First-principles data

formula	functional	remark	0 K thermochemical threshold energy [eV]
gas-phase dissociative ionization e⁻ + ScCl3(OMe2) → ScCl2(OMe2)⁺ + Cl + 2 e⁻	CCSD(T)//ωB97X-D3(BJ)	not checked against measurements	11.32